Simulation summary

[RPA@r²SCAN] NiAs-type magnesium selenide (P63/mmc): E_f = -1.51 eV/atom [measured: MgSe (rocksalt, Fm-3m): formation enthalpy = -272.3 kJ/mol (298 K)]
[GGA-PBEsol] CsMg4SbBi2 (P4/mmm): E_f = -0.43 eV/atom